Formula & Space group & Method & Result \\
\hline
hexagonal WNF & No. 185 & DFT (r2SCAN) & magnetic moment 0.00 μB per atom \\
cubic Ti$_6$MnGe & No. 200 & DFT (r2SCAN) & formation energy -0.24 eV per atom \\
trigonal Cu$_2$ReCl$_6$ & No. 163 & r2SCAN+rVV10 & magnetic moment 0.00 μB per atom \\
trigonal KFe$_3$Mo$_2$O$_{11}$ & No. 150 & r2SCAN+U & gain of the lowest order found, collinear or not, over the try's own 14.6 meV per magnetic atom; gain of a non-collinear order with the crystal held 18.7 meV per magnetic atom; angle between the nearest spins that lie on no one line 120 °; gain of a non-collinear order over the lowest collinear one 14.6 meV per magnetic atom; gain of a non-coplanar order over the lowest flat or collinear one 0.0 meV per magnetic atom; lead of the lowest order, collinear or not, over parallel spins 218 meV per magnetic atom \\
tetragonal iron telluride & No. 119 & r2SCAN+rVV10 & calculated least direct gap 0.56 eV \\
monoclinic Na$_3$Sr$_5$Nb$_4$V$_4$O$_{24}$ & No. 5 & DFT (r2SCAN) & volume 12.0 Å³ per atom \\
tetragonal Ca$_3$Sb & No. 86 & DFT (r2SCAN) & formation energy -0.75 eV per atom \\
Be3P2 & Pn-3m & r2SCAN+rVV10 & magnetic moment 0.00 μB per atom \\
monoclinic CuCoAuSe$_3$ & No. 14 & r2SCAN+rVV10 & density 8.86 g/cm³; energy above competing phases 65 meV/atom; cohesive energy 3.70 eV/atom; states at Fermi level 0.27 per eV per atom \\
SrCdHf2O6 & Pmc21 & hybrid DFT (HSE06) & calculated least direct gap 4.68 eV; calculated band gap with spin-orbit coupling 4.56 eV \\
monoclinic SrRu$_2$Si & No. 11 & DFT (r2SCAN) & formation energy -0.39 eV per atom \\
orthorhombic Cs$_9$(CN)$_2$I$_7$ & No. 71 & DFT (r2SCAN) & magnetic moment 0.00 μB per atom \\